DFT (r2SCAN) gives a thin film exposing the (0001) face of Au2 In3 (approximately 13 Å thick, with Cu on the outermost In sites) a density of electronic states g(E) within roughly 0.2 eV on either side of the Fermi level of 0.322 states/eV per atom.
DFT (r2SCAN) gives the orthorhombic Ge3 Ni1 Y1 (1 0 0) surface (Cmmm, no. 65) (4.0 Å thick) (remark: doubtful) a density of electronic states g(E) within roughly 0.2 eV on either side of the Fermi level of 0.560 states/eV per atom.
optB88-vdW predicts that tetragonal Ga1 Ni2 Pt1 (I-4m2, no. 119) has a density of electronic states g(E) within roughly 0.2 eV on either side of the Fermi level of 1.256 states/eV per atom and an average Fermi velocity of 2.154 10⁵ m/s.
DFT-PBEsol gives the orthorhombic Al3 Pt1 (0 1 0) surface (Pnma, no. 62) (11.5 Å thick) a density of electronic states g(E) within roughly 0.2 eV on either side of the Fermi level of 0.308 states/eV per atom.
mBEEF predicts that a thin film exposing the (001) face of Al2 Co1 Hf1 (approximately 13 Å thick, indexed in the ordered unit cell, with Sn on the outermost Al sites) has a density of electronic states g(E) within roughly 0.2 eV on either side of the Fermi level of 0.673 states/eV per atom.
DFT (r2SCAN) gives the (100) surface of Ti2Se (C2/m) (6.9 Å film) a density of electronic states g(E) within roughly 0.2 eV on either side of the Fermi level of 1.173 states/eV per atom.
EV93 gives the rhombohedral Al2 Cu4 Ni1 (11-20) surface (R3m, no. 160) (4.0 Å thick) a density of electronic states g(E) within roughly 0.2 eV on either side of the Fermi level of 0.726 states/eV per atom.
DFT-PBEsol predicts that the cubic In1 Li2 Ni1 (1 1 0) surface (F-43m, no. 216) (6.5 Å thick) has a density of electronic states g(E) within roughly 0.2 eV on either side of the Fermi level of 0.586 states/eV per atom.
HSE12s predicts that the (100) surface of TaCo3 (I4/mmm) (3.6 Å film) has a density of electronic states g(E) within roughly 0.2 eV on either side of the Fermi level of 0.327 states/eV per atom, a spin polarization near the Fermi level of 5.94 % and a largest on-site spin moment of 1.918 μ_B.
hybrid DFT (HSE06) predicts that the (001) surface of Hf2TiN2 (C2/m) (5.6 Å film) has a density of electronic states g(E) within roughly 0.2 eV on either side of the Fermi level of 0.449 states/eV per atom.
DFT (r2SCAN) gives the (10-10) surface of Ti3Ir2Zn3 (P-62m) (6.0 Å film) a density of electronic states g(E) within roughly 0.2 eV on either side of the Fermi level of 0.727 states/eV per atom.
DFT (r2SCAN) predicts that a two-dimensional (2D) nanosheet of orthorhombic Se4 Sn1 Zr1 (Pmn2₁, no. 31) (2-layer-thick film) has a density of electronic states g(E) within roughly 0.2 eV on either side of the Fermi level of 0.167 states/eV per atom.
DFT-PBEsol gives Fe2CoPd3 (P4/mmm) a density of electronic states g(E) within roughly 0.2 eV on either side of the Fermi level of 0.853 states/eV per atom, a spin polarization near the Fermi level of -67.55 % and a largest on-site spin moment of 2.936 μ_B.
HSEsol predicts that hexagonal Cu₃Si (tricopper silicide) (P6₃/mmc, no. 194) has a density of electronic states g(E) within roughly 0.2 eV on either side of the Fermi level of 0.207 states/eV per atom.
hybrid DFT (HSE06) predicts that the orthorhombic Nb1 Si1 Ta1 (1 1 0) surface (Fmmm, no. 69) (6.6 Å thick) has a density of electronic states g(E) within roughly 0.2 eV on either side of the Fermi level of 0.561 states/eV per atom.
hybrid DFT (HSE06) gives the cubic Ba1 In1 Pd1 (1 1 0) surface (P2₁3, no. 198) (10.1 Å thick) a density of electronic states g(E) within roughly 0.2 eV on either side of the Fermi level of 0.536 states/eV per atom.
rev-vdW-DF2 predicts that the orthorhombic Ag1 W7 (1 0 0) surface (Cmmm, no. 65) (7.9 Å thick) has a density of electronic states g(E) within roughly 0.2 eV on either side of the Fermi level of 0.762 states/eV per atom.
hybrid DFT (HSE06) predicts that the (11-20) surface of CoCu5Sn6 (R-3) (7.0 Å film) has a density of electronic states g(E) within roughly 0.2 eV on either side of the Fermi level of 0.431 states/eV per atom.
hybrid DFT (HSE06) predicts that the tetragonal ordered FeGa₀.₂Al₀.₈ (1 1 0) surface (P4/mmm, no. 123) (8.1 Å thick) has a density of electronic states g(E) within roughly 0.2 eV on either side of the Fermi level of 0.260 states/eV per atom, a spin polarization near the Fermi level of 14.98 % and a largest on-site spin moment of 2.885 μ_B.
SG4 predicts that the tetragonal Al1 Pt8 (1 0 0) surface (I4/mmm, no. 139) (4.1 Å thick) has a density of electronic states g(E) within roughly 0.2 eV on either side of the Fermi level of 2.018 states/eV per atom.
hybrid DFT (HSE06) predicts that tetragonal Au1 Cu1 Ni2 (I-4m2, no. 119) has a density of electronic states g(E) within roughly 0.2 eV on either side of the Fermi level of 0.390 states/eV per atom, a spin polarization near the Fermi level of -48.47 % and a largest on-site spin moment of 0.880 μ_B.
DFT-PBEsol predicts that the (100) surface of TiTaW4 (Cmmm) (8.9 Å film) (remark: doubtful) has a density of electronic states g(E) within roughly 0.2 eV on either side of the Fermi level of 0.811 states/eV per atom.
DFT-PBEsol predicts that the monoclinic Co1 Te1 Y3 (0 1 0) surface (P2₁/m, no. 11) (5.8 Å thick) has a density of electronic states g(E) within roughly 0.2 eV on either side of the Fermi level of 1.034 states/eV per atom.
r2SCAN+rVV10 predicts that the A15 iron (0 0 1) surface (11.6 Å thick) has a density of electronic states g(E) within roughly 0.2 eV on either side of the Fermi level of 0.737 states/eV per atom, a spin polarization near the Fermi level of -66.12 % and a largest on-site spin moment of 3.092 μ_B.